Calculated properties

amorphous In-Zn oxide (In:Zn = 1:1), O atom (bonded to 2 In and 2 Zn; 2.58 Å from the defect) at an O vacancy (charge +2; the missing O was bonded to 3 In and 1 Zn; nearest metals In at 2.0 Å, Zn at 2.2 Å, In at 2.4 Å, In at 2.5 Å and In at 3.5 Å) | r2SCAN meta-GGA (remark: such values missed their lab check; a learned potential made the glass) | ¹⁷O QCC (C_Q): 2.65 MHz | η (EFG): 0.44
amorphous In-Zn oxide (In:Zn = 5:1), O atom (bonded to 2 In and 2 Zn; 2.98 Å from the defect) at interstitial H (charge -1; as H on metal; nearest metals In at 1.8 Å, In at 2.3 Å, In at 2.5 Å, In at 3.1 Å and In at 3.1 Å) | LAK on r²SCAN geometries (remark: such values missed their lab check; a learned potential made the glass; usually not the lowest form at this charge; includes a lasting rearrangement of the glass; the sign means little, as η is near 1) | ¹⁷O QCC (C_Q): -2.37 MHz